Simulation summary

* As4 Ga7 N3 in No. 160: r2SCAN+SOC computed band gap Eg 0.0 eV